crystal, symmetry, system, method, work function [eV]
NbNi(1 1 0), "P4/mmm, no. 123", 9.6 Å film, optB88-vdW, 4.36
Co2AlSi(1 1 0), "P4/mmm, no. 123", 15.2 Å film, GGA-PBEsol, 4.96
Pt2Ag5, -, "(100) film, about 9 Å thick ({310} on the underlying cubic axes), with Li for the outermost Ag", DFT-LDA, 4.81
Nb2Cu, -, "slab cut parallel to the (001) plane, about 9 Å thick", GGA-PBEsol, 3.74
Pd2Ga2Al(10-10), "P-3m1, no. 164", 11.0 Å film, rev-vdW-DF2, 4.67
TiPt2, -, "(010) film, about 8 Å thick, with Pd for the outermost Pt", GGA-PBEsol, 4.39
Y3ZnGa3Ge2, P-62m, "(10-10) surface, 6.1 Å film", r²SCAN, 3.00
HfZrCN, P3m1, "(11-20) surface, 8.0 Å film", HSE, 3.39